DFT results

r2SCAN with HSE06 band edges gives vanadium at the beryllium position in wurtzite beryllium monoxide (at the allowed chemical potentials that minimize its formation energy) a defect formation energy with E$_F$ halfway between the VBM and CBM of 2.94 eV.